Computed values

r2SCAN-D4//ωB97X-D3(BJ) predicts that gaseous Co(OAc)3⁺ (doublet, cation of: tris(acetato)cobalt) has an Eel(quartet) − Eel(doublet) of 1.28 eV.